Calculations on cubic HfAl3 (hafnium trialuminide) (space group No. 221) (at 12 GPa) with HSE06 hybrid DFT yield a calculated VBM–CBM gap of 0.0 eV. Experiment gives HfAl3 (I4/mmm) at ambient pressure a band gap of 0 eV (metallic, no gap). With PBEsol+D3, we obtain for trigonal intermetallic BaSr2Bi2 (space group No. 164) (remark: doubtful: it relaxed to a cell whose proportions differ from the given one's by over 8%) a mean atomic volume of 41 Å³ per atom. Calculations on hexagonal europium palladium copper phosphide (Eu2PdCuP2) (space group No. 187) with DFT (PBEsol) yield a bulk elastic modulus of 90 GPa. With SCAN+rVV10, we obtain for monoclinic ordered In0.75Ga0.25Sb0.25P0.25As0.5 (space group No. 8) a formation energy from the elements of -0.2 eV per atom.